r2SCAN+rVV10 predicts that SiMe3(NEt2) adsorbed on bare monoclinic WO3(001) (coverage 0.92 per nm², reacted: its Si on 1 O, rearranged, and in the adsorbate 1 Si-C bond opened and 1 C-N bond formed) (remark: not checked against measurements; electrons probably enter the slab's conduction band, so it's sensitive to the cell and method; other products may be lower) has a reactive adsorption energy from the gas (negative if exothermic) of -2.36 eV. rev-vdW-DF2//r2SCAN+rVV10 gives AlMe3 adsorbed on Si(111), with one Cl on each top Si atom (coverage 0.87 per nm², reacted: split into AlC2H6Cl (with Cl from the surface, unbound) and CH3 (on Si), 1 Al-C bond opened) (remark: not checked against measurements; counts from the monomer, though the vapour can be largely dimers; other products may be lower) a reactive adsorption energy from the gas (negative if exothermic) of -1.38 eV. r2SCAN+rVV10 predicts that CF adsorbed on α-cristobalite SiO2(101) with 4.9 × 10¹⁴ single silanols per cm² (coverage 0.61 per nm², reacted: CHOF (with OH from the surface, on Si)) (remark: this method missed its lab check; other products may be lower) has a reactive adsorption energy from the gas (negative if exothermic) of -2.10 eV. ωB97M-V//r2SCAN+rVV10 predicts that SiMe3F adsorbed on bare α-Al2O3(0001) (coverage 0.73 per nm², reacted: split into SiC2H6F (on Al and O) and CH3 (on Al), 1 Si-C bond opened) (remark: not checked against measurements; other products may be lower) has a reactive adsorption energy from the gas (negative if exothermic) of -1.71 eV. r2SCAN+rVV10 gives acetic acid adsorbed on Si0.5Ge0.5(100)-(2×1), with one H on each dimer atom (coverage 0.82 per nm², reacted: C2H5O2 (with H from the surface, on Si)) (remark: not checked against measurements; one random arrangement of the alloy; other products may be lower) a reactive adsorption energy from the gas (negative if exothermic) of -1.12 eV. rev-vdW-DF2 gives WCl6 adsorbed on bare CoSi2(111), ending in a Si-Co-Si trilayer (coverage 0.91 per nm², reacted: split into WCl5 (on Co and Si) and Cl (on Si), 1 W-Cl bond opened) (remark: not checked against measurements; other products may be lower) a reactive adsorption energy from the gas (negative if exothermic) of -2.53 eV. ωB97M-V//r2SCAN+rVV10 predicts that CF2 adsorbed on chlorinated monoclinic HfO2(-111), with 2.3 terminal Cl and 6.9 bridging Cl per nm² (coverage 0.76 per nm², reacted: split into CFCl (with Cl from the surface, on Hf) and F (on Hf), 1 C-F bond opened) (remark: not checked against measurements; other products may be lower) has a reactive adsorption energy from the gas (negative if exothermic) of -0.69 eV. HSE06-D3//r2SCAN+rVV10 predicts that GaMe3 adsorbed on fluorinated rutile TiO2(110), with 5.2 terminal F and 5.2 bridging F per nm² (coverage 0.87 per nm², reacted: split into GaCH3 (on F and O) and C2H6 (unbound), 2 Ga-C bonds opened and 1 C-C bond formed) (remark: not checked against measurements; depends on the slab's thickness; the surface is metastable, as it has a lower form; other products may be lower) has a reactive adsorption energy from the gas (negative if exothermic) of -2.69 eV. ωB97M-V//r2SCAN+rVV10 predicts that HBr adsorbed on hydroxylated bixbyite In2O3(111), with 3.4 bridging OH per nm² (coverage 0.56 per nm², reacted: split into Br (on In) and H (on O), 1 Br-H bond opened) (remark: not checked against measurements; other products may be lower) has a reactive adsorption energy from the gas (negative if exothermic) of -2.21 eV. r2SCAN+rVV10 predicts that SiH3(NMe2) adsorbed on bare amorphous InGaZnO4 (coverage 0.86 per nm², reacted: split into SiC2H8N (on O and Zn) and H (on Ga), 1 Si-H bond opened) (remark: not checked against measurements; one small patch, and a learned potential made the glass; other products may be lower) has a reactive adsorption energy from the gas (negative if exothermic) of -3.24 eV. r2SCAN+rVV10 gives trimethylaluminum (TMA) adsorbed on clean Ni(111) (coverage 1.20 per nm², reacted: split into AlCH3 (on Ni) and 2 × CH3 (on Ni), 2 Al-C bonds opened) (remark: this method missed its lab check; counts from the monomer, though the vapour can be largely dimers; other products may be lower) a reactive adsorption energy from the gas (negative if exothermic) of -2.45 eV. vdW-DF2 predicts that SiHMe3 adsorbed on bare Ir(111) (coverage 0.98 per nm², reacted: split into SiC3H9 (on Ir) and H (on Ir), 1 Si-H bond opened) (remark: the same calculation in r2SCAN+rVV10 missed its lab check; other products may be lower) has a reactive adsorption energy from the gas (negative if exothermic) of -0.92 eV.